Computed values

## an extra Sr atom in organosilicate glass (SiCOH) with two methyl groups to three Si, charge +2, Fermi level at mid-gap, mean over cells' lowest sites
DD-PBE0 on r2SCAN geometries results
remark: not checked against measurements; the glass is a bond-switching model
E_sol vs. isolated Sr atom: -3.97 eV

## tetragonal Ti2N (P42/mnm, #136), point defect H_i, energetically preferred site, H with 4 neighboring Ti, referenced to H2 gas
PBEsol on rescaled r2SCAN geometries results
remark: not checked against measurements
solution energy without ZPE correction: -0.64 eV
zero-point-corrected dissolution energy (zero-point term from r²SCAN): -0.57 eV